DFT (r2SCAN) run on Al substituting for Ni at the Σ3 (112)[1-10] symmetric tilt grain boundary in CsCl-type NiAl, 1.24 solute atoms per nm² (remark: not checked against measurements) finished: segregation energy from the same sort of site in bulk NiAl (negative if bound) at the most stable site = -0.50 eV